First-principles data

Task: estimate the optB86b-vdW result for Pb₄Bi in R3̄m.
Answer: net spin moment 0.00 μB per atom

Q: What does r2SCAN+U give for AgNi₂TeO₆ in P1?
A: The net spin moment is 0.10 μB per atom.

Task: estimate the r2SCAN+rVV10 result for La7PBr12 in R-3.
Answer: net spin moment 0.00 μB per atom

Q: What does DFT (r2SCAN) give for In₂V₂O₇ in C2/m?
A: The net spin moment is 0.00 μB per atom.